Computed values

UOCl (space group R-3m) by r²SCAN+rVV10 -> sizes of spin moments (with spin-orbit coupling, U) 2.01 μB, net spin moment (with spin-orbit coupling) 0.00 μB per formula unit